{"formula": "MnNbF6", "sg": "Fm-3m", "xc": "r²SCAN+U", "crystallographic density D_x [g/cm3]": 3.17, "formation energy with respect to competing phases [meV per atom]": 7}
{"formula": "Ti2HgC", "sg": "No. 194", "xc": "DFT (r2SCAN)", "crystallographic density D_x [g/cm3]": 8.70, "cohesion energy [eV/atom]": 5.04, "DOS at E_F [per eV per atom]": 0.43}
{"formula": "arsenic pentachloride", "sg": "No. 215", "xc": "r²SCAN+rVV10", "crystallographic density D_x [g/cm3]": 2.23, "formation energy with respect to competing phases [meV per atom]": 64, "cohesion energy [eV/atom]": 2.21}
{"formula": "KSc2InS4", "sg": "No. 10", "xc": "r²SCAN+rVV10", "crystallographic density D_x [g/cm3]": 3.44, "cohesion energy [eV/atom]": 4.83}
{"formula": "Ni2AuSn4", "sg": "R-3m", "xc": "DFT (r2SCAN)", "crystallographic density D_x [g/cm3]": 9.51, "formation energy with respect to competing phases [meV per atom]": -8, "cohesion energy [eV/atom]": 3.86, "DOS at E_F [per eV per atom]": 0.36}
{"formula": "Mg2Te", "sg": "No. 119", "xc": "r²SCAN+rVV10", "crystallographic density D_x [g/cm3]": 2.42, "formation energy with respect to competing phases [meV per atom]": 467, "cohesion energy [eV/atom]": 2.26}
{"formula": "Cu11O6", "sg": "C2/m", "xc": "DFT (r2SCAN)", "crystallographic density D_x [g/cm3]": 6.04, "formation energy with respect to competing phases [meV per atom]": 58, "cohesion energy [eV/atom]": 4.00, "DOS at E_F [per eV per atom]": 0.50}
{"formula": "BaMg2Br6", "sg": "No. 162", "xc": "r²SCAN+rVV10", "crystallographic density D_x [g/cm3]": 3.87, "formation energy with respect to competing phases [meV per atom]": 56, "cohesion energy [eV/atom]": 3.56}
{"formula": "Lu4FeI4", "sg": "No. 72", "xc": "r²SCAN+rVV10", "crystallographic density D_x [g/cm3]": 6.90, "formation energy with respect to competing phases [meV per atom]": 8, "cohesion energy [eV/atom]": 4.16}
{"formula": "HgTe", "sg": "P3221", "xc": "r²SCAN+D4", "crystallographic density D_x [g/cm3]": 8.66, "formation energy with respect to competing phases [meV per atom]": 23, "experiment": "HgTe (coloradoite, F-43m): density 8.09 g/cm³ (calculated from X-ray cell)"}
{"formula": "Mg2SiS4", "sg": "No. 227", "xc": "DFT (r2SCAN)", "crystallographic density D_x [g/cm3]": 2.59, "cohesion energy [eV/atom]": 4.03}
{"formula": "CsRb2As", "sg": "No. 59", "xc": "DFT (r2SCAN)", "crystallographic density D_x [g/cm3]": 3.99, "formation energy with respect to competing phases [meV per atom]": 11, "cohesion energy [eV/atom]": 1.66}